Simulation summary

Formula  Space group  Theory  Result
MgZn2Te2Se  P3m1  r2SCAN+rVV10  B_0 51 GPa
CdAl3SnAs5  P1  r2SCAN meta-GGA  calculated minimum direct band gap 1.35 eV